Within GGA-PBE, orthorhombic TiTaSi$_2$ (titanium tantalum silicide) (Pmm2, no. 25) is found to have a N(E) within ~0.2 eV of E$_F$ of 0.551 states/eV per atom and a ⟨v$_F$⟩ of 4.963 10⁵ m/s.
LiRhF6 (R-3) was studied in RPBE, where its N(E) within ~0.2 eV of E$_F$ equals 0.778 states/eV per atom, its spin polarization ratio near the Fermi energy equals -99.98 % and its maximum site-projected spin moment equals 0.931 Bohr magnetons.